Computed values

Within r²SCAN, a single Al ↔ Cu site swap in η2-CuAl (No. 12) (charge: 0) is found to have an antisite pair formation energy (nearby sites) of 0.70 eV.
Within r²SCAN, a single Gd ↔ Si site swap in monoclinic Gd2SiO5 (No. 14) (charge: 0) is found to have an antisite pair formation energy (nearby sites) of 4.93 eV.
Within r²SCAN, a single Gd ↔ Ru site swap in pyrochlore Gd2Ru2O7 (charge: 0) is found to have an antisite pair formation energy (nearby sites) of 3.28 eV.
Within r²SCAN, Al and Ti on each other's sites in Ti2AlN (P63/mmc) (charge: 0) is found to have an antisite pair formation energy (nearby sites) of 2.58 eV.